{"formula": "ZnCaSrN2", "sg": "I4mm", "xc": "r2SCANh", "computed smallest valence-to-conduction band separation at the same k-point [eV]": 1.79, "mass density [g/cc]": 4.19}
{"formula": "WReOs2B2", "sg": "P3m1", "xc": "DFT (r2SCAN)", "mass density [g/cc]": 18.04, "decomposition energy ΔEd (compound minus competing phases) [meV/atom]": 95, "energy of cohesion [eV atom⁻¹]": 7.53, "density of states at the Fermi level [per eV per atom]": 0.35}
{"formula": "NbLaN2I2", "sg": "I4mm", "xc": "r2SCAN+rVV10", "formation energy from the elements [eV atom⁻¹]": -1.39}
{"formula": "ScNiAl", "sg": "Cmcm", "xc": "DFT (PBE)", "mass density [g/cc]": 4.62, "decomposition energy ΔEd (compound minus competing phases) [meV/atom]": 20, "energy of cohesion [eV atom⁻¹]": 4.72, "density of states at the Fermi level [per eV per atom]": 0.61}